Calculated properties

| Compound | Space group | Case | Theory | Substitution energy [eV] |
|---|---|---|---|---|
| Na2InBiI6 | R3 | As substituting for Bi, 1 in 4 | hybrid DFT (HSE06) | 1.51 |
| orthorhombic Ga₂Se₃ | - | cadmium on the gallium site, 1 in 18 | DFT (LDA) | 0.59 |